Simulation summary

Crystal  Space group  Method  Lowest optical vibration at Γ [cm⁻¹]  Highest vibration at Γ, with the longitudinal shift [cm⁻¹]
monoclinic CsBi5Te8  C2/m, no. 12  r2SCAN+rVV10  23  148
orthorhombic K2AuSb  Cmcm, no. 63  r2SCAN+rVV10  36  191